Simulation summary

DFT (PBEsol) gives a neutral vacancy on the Ge sublattice (VGe) (next to 7 Ge, 2 Si, 2 Ti and 3 W) in WTiSiGe3 in No. 5 (pure-element reservoirs, 36-atom supercell) a defect formation energy of 0.9 eV.
DFT (r2SCAN) predicts that a S-on-O substitution (SO) in Sc3InO in No. 166 (substituted fraction x = 1/7) has a substitution energy of 3.0 eV.
WC gives Fe substituting for Nb in Nb in Im-3m (1 in 32) (remark: doubtful: it includes the strain energy of another functional's geometry) a substitution energy of 0.2 eV.
hybrid DFT (HSE06) predicts that a Zr6C2O(0 1 0) slab in No. 58 (8.5 Å thick film) has a calculated band gap of 0.0 eV.
DFT (LDA) predicts that a neutral vacancy on the Li sublattice (VLi) in LiCd2GaS4 in No. 121 (pure-element reservoirs, 32-atom supercell) (remark: doubtful: it includes the strain energy of another functional's geometry) has a defect formation energy of 3.9 eV.
TASK gives H2FePO5 in C2/c (remark: not the ground state) a largest spin moment on one atom of 4.306 μB.
DFT (PBEsol) gives Ag2Cd3HgAl2S8 in No. 6 an energy of formation of -0.6 eV/atom.
DD-r2SCANH gives neutral antisite Mg on the Sn sublattice (MgSn) (site 1 of 2) in CsRbMgSn in No. 38 (supercell size: 32 atoms) (remark: doubtful) a calculated widest gap near the Fermi level of 0.667 eV and a calculated gap between filled and empty levels of 0.667 eV.
MACE-MPA-0 (machine-learned potential) gives Mg4Au2In in R-3m a bulk modulus of 46 GPa.
MACE-MPA-0 (machine-learned potential) gives neutral antisite Sn on the Co sublattice (SnCo) in La5CoSn in No. 123 (pure-element reservoirs, 28-atom supercell) a defect formation energy of -0.9 eV.
DFT (r2SCAN) gives a Hf-on-Ti substitution (Hf_Ti) in TiV in No. 129 (substituted fraction x = 1/16) a substitution energy of 0.2 eV.
DFT (PBEsol) gives TiNb2Ge in No. 63 a volume of 16 Å³/atom.